First-principles data

orthorhombic SiAs2; r2SCAN+rVV10; bulk modulus: 26 GPa
triclinic Cs2Al2O(PO4)2 (P-1, triclinic); diffusion Monte Carlo on cohesion (with LDA's fixed nodes); cohesive energy by diffusion Monte Carlo: 5.52 eV per atom
tetragonal In3AlP4 (I-42m, tetragonal); r2SCAN; formation energy: -0.47 eV/atom
monoclinic TlAsO2 (Cc, monoclinic); r2SCAN; density: 6.62 g/cm³; energy above competing phases: -6 meV/atom; cohesive energy: 3.81 eV/atom